We ran revTPSS on Ba2RuSnO6 (P4/mmm) (+2% uniaxial strain along [100]) and found that its density of states within about 0.2 eV of the Fermi level is 0.270 states/eV per atom, its spin polarisation near the Fermi level is -72.71 % and its largest spin moment on one atom is 1.484 μB.

When Na2InSn (P63/mmc) is calculated with DFT (r2SCAN), the density of states within about 0.2 eV of the Fermi level is 0.504 states/eV per atom.

When Mo6GaAs (Pm-3) is calculated with WC, the density of states within about 0.2 eV of the Fermi level is 0.466 states/eV per atom.

When HfTiC (R3m) ((0001) in-plane biaxial strain of +1%) is calculated with SCAN, the density of states within about 0.2 eV of the Fermi level is 0.608 states/eV per atom and the mean Fermi velocity is 3.315 10⁵ m/s.